Calculated properties

formula, space group, system, lab value, functional, remark, result
CaAl2O4, P21/m, interstitial Ag, -, "the study of a defect (r2SCAN, against HSE06's band edges)", -, "energy of formation of the defect with the Fermi energy at the gap centre, in the growth limit that favours it 4.49 eV; formation energy of interstitial Ag at mid-gap, referenced to elemental Ag 4.49 eV"
SrFeO3, Pm-3m, -, -, hybrid DFT (HSE06), -, calculated E_gap 0.3 eV
Al2CaSiO6, C2, -, "Al2CaSiO6 (diopside type, C2/c): density = 3.435 g/cm³ (298 K, X-ray)", DFT (r2SCAN), -, mass density 3.44 g/cm3; cohesive energy 6.39 eV atom⁻¹
PtSc3, P6_3/mmc, -, -, DFT (r2SCAN), -, magnetic moment per atom 0.0 Bohr magnetons per atom
Te4S2O13, Pm, -, -, r2SCAN+D4, -, bulk elastic modulus 31 GPa
AgRhTe4, P2/m, no spin, -, r2SCAN+D4, -, formation energy -0.2 eV atom⁻¹
Er2RhSi2B, Fddd, (112) surface, -, r2SCAN+rVV10, -, specific surface energy 1.6 J m-2
AlSi3C3N, Pmn2_1, -, -, DFT (r2SCAN), -, formation energy -0.6 eV atom⁻¹
SnCs2S3, C2/m, -, -, r2SCAN+rVV10, -, magnetic moment per atom 0.0 Bohr magnetons per atom
Rh2SmSi2(001) surface, I4/mmm, terminated at a different atomic plane, -, DFT (r2SCAN), -, specific surface energy 1.7 J m-2
TaSr3O6, P2_1/c, -, -, DFT (r2SCAN), -, bulk elastic modulus 106 GPa
PtZrGe(210) surface, Pnma, -, -, the study of adsorption in HSE06 (starting from r2SCAN's structures), -, HSE06 ΔE_ads(H) -0.42 eV; OH adsorption energy (HSE06) -1.15 eV; HSE06 adsorption energy of H relative to that of OH 0.73 eV
WTi3Ge4Sb2Te2, P4mm, -, -, DFT (r2SCAN), -, cell volume per atom 19 Å³ per atom
Mg4In4SiTe12, C2, -, -, r2SCAN+rVV10, -, magnetic moment per atom 0.0 Bohr magnetons per atom
BaCu, P63/mmc, -, -, DFT (r2SCAN), -, modulus of rigidity 7 GPa; E 19 GPa
Ti2HfScN4(01-18) surface, R3m, -, -, RPBE, -, RPBE adsorption energy of H -0.30 eV
Fe4GaGe, P-62m, -, -, DFT (r2SCAN), -, maximum local moment m_max 2.53 μ_B; magnetization 1.16 T; abs(P(E_F)) 17 %; FM stabilisation energy against the most favourable competing order 9.1 meV per magnetic atom
ReScMnO7, P-3, -, -, r2SCAN+U+rVV10, the magnetic order is undecided, magnetic moment per atom 0.3 Bohr magnetons per atom
Hf2BaN3, P6_3/mmc, -, -, DFT (r2SCAN), -, bulk elastic modulus 182 GPa
ZnCd2MgS4, I-42m, -, -, DFT (r2SCAN), -, ε_elec from r2SCAN 4.97
BiBeO5P(11-20) surface, P3_1, -, -, DFT (r2SCAN), -, specific surface energy 0.8 J m-2
Sc2BO2, R-3m, -, -, DFT (r2SCAN), -, cell volume per atom 11 Å³ per atom
LuLaSe3, Cmcm, -, -, r2SCAN+rVV10, -, mass density 6.90 g/cm3; decomposition energy (negative if stable) -10 meV/atom; cohesive energy 5.62 eV atom⁻¹
Ga2GeO5, P6/m, -, -, DFT (r2SCAN), -, modulus of rigidity 29 GPa; E 75 GPa